According to DFT (r2SCAN), a Ga atom (bonded to 4 O; to 5 O without the defect; 3.51 Å from the defect) at an O vacancy holding two H (charge 0; as two H on metals; the missing O was bonded to 3 Ga; nearest metals Ga at 1.7 Å, Ga at 1.9 Å, Ga at 2.0 Å, Ga at 3.2 Å and Zn at 3.2 Å) in amorphous gallium zinc oxide with an atomic Ga:Zn ratio of 5:1 (remark: such values missed their lab check; a learned potential made the glass; includes a lasting rearrangement of the glass) has a NQCC C_Q for Ga-71 of 20.8 MHz and a quadrupole asymmetry parameter η of 0.23.
At the DFT (r2SCAN) level, a Ga atom (bonded to 4 O; 3.28 Å from the defect) at an O vacancy (charge +2; the missing O was bonded to 2 Ga and 1 Zn; nearest metals Zn at 2.4 Å, Ga at 2.5 Å, Ga at 2.8 Å, Ga at 2.9 Å and Zn at 3.3 Å) in amorphous gallium zinc oxide with an atomic Ga:Zn ratio of 2:1 (remark: such values missed their lab check; a learned potential made the glass; the sign means little, as η is near 1) shows a NQCC C_Q for Ga-71 of -15.2 MHz and a quadrupole asymmetry parameter η of 0.92.
According to LAK on r²SCAN geometries, a Ga atom (bonded to 4 O; to 5 O without the defect; 2.89 Å from the defect) at an O vacancy holding one H (charge +1; as H on metal; the missing O was bonded to 3 Ga; nearest metals Ga at 1.6 Å, Ga at 2.8 Å, Ga at 2.9 Å, In at 3.1 Å and Ga at 3.5 Å) in amorphous indium gallium oxide with an atomic In:Ga ratio of 1:2 (remark: such values missed their lab check; a learned potential made the glass; the sign means little, as η is near 1) has a NQCC C_Q for Ga-71 of -26.2 MHz.
At the LAK on r²SCAN geometries level, a Ga atom (bonded to 5 O; 3.34 Å from the defect) at an O vacancy holding two H (charge +2; as one H on metal and a hydroxyl; the missing O was bonded to 3 Ga; nearest metals Ga at 1.8 Å, Ga at 2.1 Å, Ga at 2.1 Å, Ga at 3.1 Å and Ga at 3.6 Å) in amorphous indium gallium oxide with an atomic In:Ga ratio of 1:5 (remark: such values missed their lab check; a learned potential made the glass) shows a NQCC C_Q for Ga-71 of 24.5 MHz.
At the DFT (r2SCAN) level, a Ga atom (bonded to 5 O at 1.82 to 2.18 Å) in amorphous Ga2O3 (defect-free, quenched sample 7) (remark: such values missed their lab check; a learned potential made the glass) shows a NQCC C_Q for Ga-71 of -20.7 MHz and a quadrupole asymmetry parameter η of 0.62.